First-principles data

Crystal	Space group	System	expt.	Method	Remark	Result
ZrAg5	P4/mmm	-	-	DFT-LDA	doubtful: it includes the strain energy of another functional's geometry	formation energy per atom 0.00 eV atom⁻¹
CdZn3Se3Te	R3m	-	-	r2SCAN+D3(BJ)	-	calculated max. energy gap near E_F 1.357 eV; calculated E_LUMO − E_HOMO 1.357 eV
tetragonal germanium disulfide	I-42d, no. 122	Cu(Ge), 1 in 10	undoped GeS2 (phase not stated): band gap = 3.4 eV	HSE12s	-	calculated max. energy gap near E_F 2.596 eV; calculated E_LUMO − E_HOMO 0.000 eV; total spin moment per cell 1 μ_B; maximum site-projected spin moment 0.133 μ_B
In3Al2N4As	R3m	-	-	PET-MAD-S 1.6 (machine-learned potential)	-	atomic volume 15.6 Å³/atom